Q: What does RPBE//r2SCAN+rVV10 give for the reaction CH3* + H* → CH4(g) (recombinative desorption) at the two atoms of one dimer (In-CH3 and P-H) on otherwise clean InP(001)-2×4 with mixed dimers (2.77 nm² cell) (remark: r2SCAN+rVV10 missed its lab check on barriers)?
A: The activation barrier is 1.57 eV and the reverse barrier (from the adsorbed products) is 1.93 eV.

Task: estimate the PBE0-D3(BJ) result for gaseous AsMe2(NH2).
Answer: shortest As-C distance (centre to ligand) 1.955 Å, longest As-C distance (centre to ligand) 1.967 Å, As-N distance (centre to ligand) 1.856 Å, intrinsic atomic orbital charge on the central As 0.71 e and Bader charge on the central As 1.11 e

Task: estimate the rev-vdW-DF2//r2SCAN+rVV10 result for the etch step (*O)(*Si)(*SiCl)SiCl + HCl(g) → (*O)(*SiCl)SiCl2 + *SiH (HCl breaking the Si-Si back bond; O inserted in one of its back bonds) on (2×1)-reconstructed Si(100) surface with each dimer atom capped by a single Cl (1.18 nm² slab model) (remark: r2SCAN+rVV10 missed its lab check on barriers; a lower path may exist).
Answer: activation barrier (from the adsorbed state) 1.77 eV, transition-state energy (relative to the separated reactants) 1.63 eV, reverse barrier 2.16 eV and overall barrier (largest rise from any state to a later one) 1.77 eV

Task: estimate the r2SCAN+rVV10 result for a regular Hf-O bond near the interface of amorphous HfO2 on monolayer WSe2 (2.4 Å into the amorphous HfO2 from interface 1, total charge 0, reaction: Hf-O + H2O → Hf-OH + H-O) (remark: one path at one site in one model; not checked against measurements).
Answer: forward barrier 1.03 eV

Q: What does PBEsol give for antipolar orthorhombic (Pbca) ZrO2 with Si on 6.25% of the cation sites (clamped to the polar phase's (001) plane at +2% biaxial strain, in its own lowest orientation, one quasi-random Zr30Si2O64 cell) (remark: not checked against measurements)?
A: The energy relative to the monoclinic film is 105.4 meV per formula unit.

Q: What does optB88-vdW//rev-vdW-DF2 give for CH3N* → CH3* + N* on the Si-terminated Mo5Si3(110) surface (remark: not checked against measurements)?
A: The reaction energy (each species adsorbed separately) is 0.18 eV.

Q: What does HSE06 on r2SCAN geometries give for an In atom (bonded to 5 O at 2.05 to 2.22 Å) in amorphous InGaZnO4 of low density (5.53 g/cm³) (defect-free, quenched sample 3) (remark: such values missed their lab check, which had only other elements; a learned potential made the glass)?
A: The quadrupole coupling C_Q of ¹¹⁵In is 157 MHz.

Task: estimate the r2SCAN result for Mn substituting for Ag at the unstable stacking fault for 1/6[11-2] slip on (111) in metallic silver in Fm-3m.
Answer: Bader charge of Mn (on the site nearest the fault plane) 0.81 e, distance from Mn to its nearest atom (on the site nearest the fault plane) 2.818 Å, Bader charge of Mn (far from the fault) 0.81 e, distance from Mn to its nearest atom (far from the fault) 2.888 Å and relaxation volume (far from the fault) -1.1 Å³